First-principles data

Ti₃GaO (space group No. 63) by SG4 => density of electronic states g(E) within roughly 0.4 eV on either side of the Fermi level 0.680 states/eV per atom
Ti₃PdNi₂ (space group No. 123), (1 0 1) facet, 10.8 Å thick film by HSE (remark: doubtful: it includes the strain energy of another functional's geometry) => surface energy per unit area 1.83 J/m²
KInTe2 (space group I4/mcm) by PET-OMat-S (machine-learned potential) => modulus of rigidity (Hill average) 7.50 GPa, Hill-averaged Young's modulus 19.38 GPa, stiffness matrix element C11 24.43 GPa, stiffness matrix element C12 13.25 GPa, stiffness matrix element C13 4.84 GPa, stiffness matrix element C33 45.94 GPa
Na₂CrF₄ (space group No. 14), bromine at the fluorine position (3-fold site), 1 out of 16 by DD-r2SCANH => theoretical maximum gap around the Fermi energy 5.998 eV, theoretical E_gap (HOMO-LUMO) 5.998 eV, total spin magnetic moment of the cell 16 μB, largest local spin magnetic moment μ_spin 3.378 μB
Bi₂InSbTe₆ (space group No. 44), (0 1 0) facet, 12.7 Å thick film by GGA-PBEsol (remark: doubtful: the cells may differ in a second way, such as a distortion that only some of them made, so their differences needn't come from the stated change) => film thickness (nucleus to nucleus) 11.06 Å
SnGe3Se3Te (space group R3m) by DFT-LDA (remark: doubtful: it includes the strain energy of another functional's geometry) => formation enthalpy -0.23 eV atom⁻¹
LuAgTe₂ (space group No. 113), (1 0 1) facet, 7.7 Å thick film by optPBE-vdW (remark: doubtful: it includes the strain energy of another functional's geometry) => surface energy per unit area 0.53 J/m²
CdSbO₃ (space group No. 146) by SevenNet-l3i5 (machine-learned potential) => volume per atom 14.1 Å³ per atom
ordered Sn₀.₂₅Si₀.₂₅Ge₀.₅ (space group No. 44), (1 1 0) facet, H-passivated thin film, t = 7.8 Å by GGA-PBEsol => electron affinity (EA) 3.32 eV
Ir₂RhGa₄ (space group No. 139), neutral rhodium-on-iridium antisite defect, 28-site supercell, all Δμ = 0 relative to the elemental phases by GGA-PBEsol => E_f -0.58 eV
Rh (space group No. 166), (0001) facet, 13.1 Å thick film by rMS-RPBEl (remark: doubtful: it includes the strain energy of another functional's geometry) => surface energy per unit area 2.06 J/m²
La2Ni3IrGe4 (space group P4mm), neutral Ge-on-Ni antisite (5-fold site), 30-atom cell, from the pure elements by r2SCAN+rVV10 => E_f 0.42 eV
SrPb₂Sn₃Se₉ (space group No. 5) by SG4 (remark: doubtful: it includes the strain energy of another functional's geometry) => alloy formation enthalpy from the Amm2 parent compounds PbSnSe₃ and SrSnSe₃ 0.547 meV per atom
RbMnVCl₆ (space group No. 149), (112̄0) facet, 6.3 Å thick film by r²SCAN => IP 6.40 eV
In₃Si₃PTe₈ (space group No. 12), widely separated impurity pair by r2SCAN+D3(BJ)-ATM (remark: doubtful: it includes the strain energy of another functional's geometry) => pair interaction energy (negative = attractive) -0.111 eV
Sr₂IrO₃ (space group No. 71), (1 0 0) facet, 3.6 Å thick film by GGA-PBEsol => surface energy per unit area 0.96 J/m²